Calculated properties

Task: estimate the r²SCAN result for Fe10Mo2Dy(100) surface in Immm, orthorhombic.
Answer: γ_surf 2.37 J/m2

Task: estimate the r²SCAN result for AlFe8(02-21) surface in R-3, rhombohedral.
Answer: γ_surf 2.54 J/m2

Task: estimate the r²SCAN result for TcTi(100) surface in Pm-3m, cubic.
Answer: γ_surf 2.77 J/m2

Task: estimate the r²SCAN result for SnZrS3(100) surface in Pnma, orthorhombic.
Answer: γ_surf 0.15 J/m2

Task: estimate the r2SCAN+rVV10 result for Sn2Al2Zn7GeTe8(001) surface in P-4m2, tetragonal (remark: may be polar).
Answer: γ_surf 1.18 J/m2

Task: estimate the r²SCAN result for PtPdMn(100) surface in Pmmm, orthorhombic.
Answer: γ_surf 1.60 J/m2

Q: What does r2SCAN+rVV10 give for the (120) surface of MgAl2SiN4 in Pmn21?
A: The γ_surf is 2.43 J/m2.

Q: What does r²SCAN give for hafnium mononitride(10-10) surface in P63/mmc, hexagonal?
A: The γ_surf is 2.15 J/m2.

Task: estimate the r²SCAN result for the (10-12) surface of PdPt9 in P-6m2.
Answer: γ_surf 1.78 J/m2

Q: What does r2SCAN+rVV10 give for SnHgBaTe4(211) surface in P4/nbm, tetragonal?
A: The γ_surf is 0.39 J/m2.

Task: estimate the r2SCAN+rVV10 result for Hg2AuRh3Y2(113) surface in P-4m2, tetragonal.
Answer: γ_surf 1.48 J/m2

Task: estimate the r²SCAN result for ReTaBaNaO6(11-22) surface in P63mc, hexagonal.
Answer: γ_surf 1.28 J/m2

Q: What does PBEsol give for Ni2FeGe3(011) surface in Pnma, orthorhombic?
A: The γ_surf is 1.73 J/m2.

Q: What does r²SCAN give for Cr16NiBeCd6S32(10-1) surface in Cm, monoclinic (remark: may be polar)?
A: The γ_surf is 0.91 J/m2.

Task: estimate the r²SCAN result for Cs3SI(201) surface in Pnma, orthorhombic.
Answer: γ_surf 0.14 J/m2

Task: estimate the PBEsol result for Al4Ni3Tc7V7B14(115) surface in Amm2, orthorhombic (spin polarisation off).
Answer: γ_surf 2.61 J/m2

Q: What does r2SCAN+rVV10 give for AgMgAcSb2(11-20) surface in P3m1, trigonal?
A: The γ_surf is 0.75 J/m2.

Task: estimate the r2SCAN+rVV10 result for Mn2Cr3(103) surface in I4/mmm, tetragonal.
Answer: γ_surf 2.14 J/m2

Q: What does r²SCAN give for Al11Ni12Si(2-1-13) surface in P3, trigonal (spin polarisation off)?
A: The γ_surf is 2.13 J/m2.

Q: What does r²SCAN give for ZnGeN3H7S2(11-20) surface in R3, rhombohedral?
A: The γ_surf is 0.07 J/m2.

Q: What does r²SCAN give for the (01-11) surface of Sr4Mg3Zn5P8 in P3m1?
A: The γ_surf is 0.75 J/m2.

Task: estimate the r²SCAN result for SnAuCs2(100) surface in I-42m, tetragonal.
Answer: γ_surf 0.11 J/m2

Q: What does r²SCAN give for Cu6GeWS8(110) surface in F-43m, cubic?
A: The γ_surf is 0.40 J/m2.

Task: estimate the r²SCAN result for Sn5Pd4Fe2Ti2Zr3(101) surface in P42/nmc, tetragonal.
Answer: γ_surf 1.70 J/m2